At the DFT-r2SCAN level, CaAl3Ge (I4mm) shows an average Bader charge of Ca of 1.38 e, an average Bader charge of Al of 0.33 e and an average Bader charge of Ge of -2.37 e. At the r²SCAN+rVV10 shifted to the HSE06 gap level, NaGaCl3 (P2_1/c) shows a refractive index at 589 nm for light polarized along b of 1.73, a refractive index at 589 nm for light polarized nearly perpendicular to the ab plane of 1.74 and a n(589 nm) at 5° from the a axis of 1.76. At the r²SCAN+rVV10 level, Bi2In2Se5 (P-3m1) shows a ratio of bulk modulus to shear modulus of 2.09, a longitudinal elastic wave velocity (vl) of 3.05 km s⁻¹, a transverse elastic wave velocity vt of 1.65 km s⁻¹, an average acoustic velocity of 1.84 km s⁻¹, a T_Debye of 182 K and a minimum lattice thermal conductivity of 0.39 W/(m K). At the r²SCAN+rVV10 level, SrCuSn2Se4 (Cmcm) shows an average Bader volume per Sr atom of 20.0 Å³, an average Bader volume per Cu atom of 14.2 Å³, an average Bader volume per Sn atom of 21.2 Å³ and an average Bader volume per Se atom of 31.1 Å³. At the r²SCAN+SOC level, TlH2Br3 (C2/c) shows a magnitude of the valence-band spin splitting of 0.00 meV, a valence-band linear Rashba/Dresselhaus spin-splitting coefficient of 0.00 eV Å, a spin splitting ΔCB of 0.00 meV and a k-linear conduction-band spin-splitting coefficient of 0.00 eV Å. According to DFT-r2SCAN, Mg2TiPd9 (P4/mmm) has an average Bader charge of Mg of 1.61 e, an average Bader charge of Ti of 1.60 e and an average Bader charge of Pd of -0.54 e. At the DFT-r2SCAN level, SrGaAtO6 (P-31c) shows an O 2p electron count per atom (filled states) of 5.0 and a DOS-weighted average of E − E_VBM over occupied O 2p states of -1.65 eV. According to DFT-r2SCAN, PuReB2 (Pnma) has a largest sphere-integrated spin magnetisation of 4.22 Bohr magnetons and an energy by which the best altermagnetic configuration is favored over the best non-altermagnetic one of -81 meV per magnetic atom. At the r²SCAN+rVV10 level, Cs2Pm2HfTe6 (C2/m) shows a b-axis hole effective mass of 0.32 m_e, a hole effective mass along the a axis of 0.36 m_e and a hole effective mass perpendicular to the ab plane of 9.3 m_e. According to r²SCAN+rVV10, BSF (P2_1/m) has a cell volume per atom of 14.9 Å3/atom. At the DFT-r2SCAN level, KCdAsO4 (R-3) shows a bulk modulus B0 of 59 GPa. According to r²SCAN+rVV10, La4Bi2TeSe (P2/m) has an EFG Vzz (Te) of -3.37 ×10²¹ V/m², an EFG asymmetry parameter η at the Te site of 0.34, an EFG Vzz (Se) of -1.77 ×10²¹ V/m² and an EFG asymmetry parameter η at the Se site of 0.54. According to DFT-r2SCAN, Ni2GaSeS2 (P1) has a stiffness matrix element C45 of -0.2 GPa, a stiffness matrix element C46 of -10.9 GPa and a stiffness matrix element C56 of -0.8 GPa. According to DFT-r2SCAN, LaFeRu (Imma) has a largest sphere-integrated spin magnetisation of 2.94 Bohr magnetons and an energy by which the best altermagnetic configuration is favored over the best non-altermagnetic one of -159 meV per magnetic atom. According to DFT-HSE06, α-FeSO4 (Cmcm) has a theoretical Eg of 3.94 eV. At the DFT-r2SCAN level, SrCuZnAl (R3m) shows an EFG Vzz (Sr) of -5.86 ×10²¹ V/m², an EFG asymmetry parameter η at the Sr site of 0.00, an unsigned quadrupole coupling constant (QCC) of Sr of 43.2 MHz, a highest-frequency Sr NQR line of 7.20 MHz, an EFG Vzz (Cu) of 4.10 ×10²¹ V/m² and an EFG asymmetry parameter η at the Cu site of 0.00. According to DFT-r2SCAN, Y3Ga3Al (C2/m) has a partial DOS of Y 4d states at EF per eV and Y atom of 0.61, a partial DOS of Ga 4s states at EF per eV and Ga atom of 0.017, a partial DOS of Ga 4p states at EF per eV and Ga atom of 0.20 and a partial DOS of Al 3p states at EF per eV and Al atom of 0.15. At the DFT-r2SCAN level, LaPd2SnAs (P4/nmm) shows a N(EF) of 0.57 per eV per atom. According to DFT-r2SCAN, Sc2RhCu (Fm-3m) has a shear modulus of 42.5 GPa, an E-modulus of 114 GPa, a Poisson's ratio of 0.34, a density of 6.34 g/cm3, an incompressibility K of 121 GPa and a universal anisotropy index A^U of 0.08. According to DFT-r2SCAN, Zr4GaC2S (P-6m2) has a L* (CIELAB colour) of 72, a CIELAB a* of 0.00, a b* (CIELAB color) of 2 and a C* of 2. At the r²SCAN shifted to the HSE06 gap level, Na2Nb3F9 (C2/m) shows a long-wavelength index of refraction of 2.14, an electronic contribution to the dielectric constant of 4.57, a refractive index at a wavelength of 589 nm of 3.06, a birefringence in the long-wavelength limit of 0.023, a birefringence at a wavelength of 589 nm of 0.314 and a direct absorption onset at α = 1 μm⁻¹ of 2.23 eV. At the r²SCAN+rVV10 level, C16H14Ag4I5N (Pc) shows an in-plane electron effective mass of 5.7 m_e, a conduction-band density-of-states effective mass of 6.0 m_e, an effective density of states in the conduction band at 300 K of 3.7e+20 cm^-3, an energy separation to the next conduction band of 0.00 eV, a mh of 2.5 m_e and a hole effective mass parallel to the layers of 1.7 m_e. According to DFT-r2SCAN, Y3MnPd12 (P4/mmm) has a ΔHf of -0.74 eV atom⁻¹. According to r²SCAN+U, NaFe3O5 (Pnnm) has a theoretical min. direct gap of 1.56 eV.